Q: What does DFT (PBEsol) give for titanium grain-boundary diffusion along the CSL Σ5 (310)[001] symmetric tilt boundary in face-centred cubic iridium (remark: the same calculation in r2SCAN missed its lab check; may depend on the cell's width)?
A: The Ti interstitial/interstitialcy migration energy, [1-30] direction is 0.99 eV.